First-principles data

According to DFT (r2SCAN), a (0 0 1)-oriented surface of CuV$_{2}$O$_{6}$ (copper(II) metavanadate) (space group P2$_{1}$/c, monoclinic) (remark: may be polar) has a surface energy per unit area of 1.03 J m-2. According to r2SCAN+rVV10, a (0 0 1)-oriented surface of KV$_{2}$Mo$_{2}$O$_{8}$(AsO$_{4}$) (space group P2$_{1}$2$_{1}$2$_{1}$, orthorhombic) has a surface energy per unit area of 0.49 J m-2. According to DFT (r2SCAN), a (10$\bar{1}$4)-oriented surface of Ca$_{8}$Ga$_{12}$O$_{25}$(O$_{2}$) (space group R3m, rhombohedral) has a surface energy per unit area of 1.19 J m-2. At the DFT (r2SCAN) level, a (01$\bar{1}$3)-oriented surface of Ti$_{3}$Ga$_{2}$N$_{2}$ (space group P$\bar{3}$m1, trigonal) shows a surface energy per unit area of 1.54 J m-2. According to r2SCAN+rVV10, a (0 1 0)-oriented surface of LaSi (lanthanum monosilicide) (space group Cmcm, orthorhombic) has a surface energy per unit area of 0.86 J m-2. According to DFT (r2SCAN), the (001) surface of Li2NbNi9Zn4Sb2 (space group I4/mmm) (no spin) has a surface energy per unit area of 0.25 J m-2. At the DFT (r2SCAN) level, a (0 3 2)-oriented surface of Ba$_{7}$Sr$_{6}$Hg(O$_{2}$)$_{14}$ (space group P$\bar{1}$, triclinic) shows a surface energy per unit area of 0.34 J m-2. According to r2SCAN+rVV10, a (1 0 0)-oriented surface of NaCa$_{2}$Ir$_{2}$O$_{7}$ (space group Cmc2$_{1}$, orthorhombic) has a surface energy per unit area of 1.00 J m-2. At the r2SCAN+rVV10 level, the (211) surface of LaSCl (space group F-43m) shows a surface energy per unit area of 0.68 J m-2. At the DFT (r2SCAN) level, the (100) surface of Th4RhSn4 (space group P-43m) shows a surface energy per unit area of 0.75 J m-2. According to r2SCAN+rVV10, a (1 0 $\bar{1}$)-oriented surface of Co$_{4}$P$_{3}$S (space group Pm, monoclinic) has a surface energy per unit area of 1.26 J m-2. At the r2SCAN+rVV10 level, the (01-11) surface of ZnTiN2 (space group P3m1) (remark: may be polar) shows a surface energy per unit area of 1.77 J m-2. At the DFT (r2SCAN) level, a (2 1 0)-oriented surface of KNa$_{2}$BiTe$_{3}$ (space group P2$_{1}$3, cubic) shows a surface energy per unit area of 0.29 J m-2. According to DFT (r2SCAN), a (1 1 1)-oriented surface of double perovskite Ba$_{2}$CaTeO$_{6}$ has a surface energy per unit area of 1.22 J m-2. According to DFT (r2SCAN), a (0001)-oriented surface of Sc$_{2}$B$_{3}$C (space group P6/mmm, hexagonal) has a surface energy per unit area of 3.02 J m-2. At the DFT (r2SCAN) level, a (10$\bar{1}$0)-oriented surface of Hf$_{3}$Ta$_{2}$Si$_{3}$ (space group P6$_{3}$/mcm, hexagonal) shows a surface energy per unit area of 2.45 J m-2.